Calculated properties

PET-OMat-S (machine-learned potential) predicts that Li₄Cl₃Br (R-3m) (P = 8 GPa) has a volume of 15.0 Å³ per atom.

PBE+D3(BJ) predicts that InAlO₃ (R3m) has a shear modulus (Hill average) of 87.72 GPa, a Young's modulus (Hill average) of 228.1 GPa and a Poisson's ratio (Hill average) of 0.300.

PBE predicts that LiZnSb (P4/nmm) (+1.5% (100) biaxial strain, out-of-plane dimension fixed) has an energy relative to the unstrained cell of 1.369 meV/atom.

PBEsol gives Li₄AgF₅ (C2/m) (ε_biax = -1.5% in the (001) plane) a volume of 9.6 Å³ per atom.